Computed values

cobalt indium telluride (Co3In6Te) (No. 139), (111) slab by DFT (r2SCAN) → surface energy per unit area 0.76 J m⁻²
SiSe2(100) surface (No. 33) by DFT (r2SCAN) → surface energy per unit area 0.49 J m⁻²
chalcopyrite CuAlS2(211) surface (No. 122) by DFT (r2SCAN) → surface energy per unit area 0.75 J m⁻²
CrTe7O16(010) surface (No. 1) by DFT (r2SCAN) → surface energy per unit area 0.56 J m⁻²